Computed values

## 2H delafossite CuAlO2, platinum on the copper site (Pt_{Cu}), 1 in every 8 substituted
RS-DDH results
calculated widest DOS gap near the Fermi level E_F: 1.119 eV
calculated energy gap between occupied and unoccupied states: 0.534 eV
net spin magnetisation per cell: 1 μ_B
highest spin magnetic moment among all atomic sites: 0.282 μ_B